- trigonal Mg3S5SeZn3 (P3m1, trigonal): DFT-LDA electron band mass 0.19 mₑ
- marcasite-type OsP2: DFT (PBEsol) electron band mass 0.75 mₑ